Computed values

With r²SCAN, we obtain for AlAs:Cd (F-43m, N_Cd = 6.8×10²⁰ cm⁻³, 3.12% of Al sites) (periodic dopants in charge state q = 0, undoped lattice parameters from r2SCAN, w/o SOC) (remark: the same calculation in HSE06 missed its lab check; the mass is rough, as the band is strongly mixed) an optical effective mass of the holes of 0.573 m_e and a unscreened plasma energy of 1.28 eV. Calculations on Si-doped BAs (F-43m, 6.25% of As sites substituted, 2.3×10²¹ cm⁻³) (periodic dopants in charge state q = 0, undoped lattice parameters from r2SCAN, w/o SOC) with r²SCAN (remark: the same calculation in HSE06 missed its lab check) yield an optical effective mass of the holes of 0.389 m_e and a unscreened plasma energy of 2.84 eV.